clean (0001) facet of Ru, tris(acetylacetonato)rhodium adsorbed on a full inhibitor layer of (dimethylamino)trimethylsilane (bound by SiMe3(NMe2) → SiC5H14N* + ½ H2; 1.9 per nm²), less one molecule per cell,, 1.57 nm² of surface per supercell by transition-state theory on r2SCAN+rVV10 (remark: not checked against measurements; with estimated vibrations) => activation energy for molecular desorption from the Arrhenius equation at 250 °C 2.30 eV, log10 of the desorption prefactor of the molecularly adsorbed species in s⁻¹ at 250 °C 22.8, common logarithm of k_des in s⁻¹ for the molecularly adsorbed species leaving intact at 150 °C -4.6, common logarithm of k_des in s⁻¹ for the molecularly adsorbed species leaving intact at 250 °C 0.6, common logarithm of k_des in s⁻¹ for the molecularly adsorbed species leaving intact at 350 °C 4.2
amorphous SiO2 with 4.1 OH per nm², reaction O-H* + MoO2Cl2 → O-MoO2Cl* + HCl at a full inhibitor layer of phenylphosphonic acid (bound by PhPO3H2 + OH* → PC6H6O3* + H2O; 3.4 per nm²), 1.45 nm² cell, gas at 10 Pa by transition-state theory on r2SCAN+rVV10 (remark: not checked against measurements; a higher saddle may lie on the way; a surface atom is drawn up, over an unknown barrier; an unconfirmed saddle; one patch of a glass that a learned potential made; the slab has a lower form; with estimated vibrations) => log₁₀ of the net reaction rate per surface site (s⁻¹) at 250 °C, side reactions ignored -13.2, log₁₀ of the net reaction rate per surface site (s⁻¹) at 400 °C, side reactions ignored -10.5, log₁₀ of the net reaction rate per surface site (s⁻¹) at 550 °C, side reactions ignored -8.7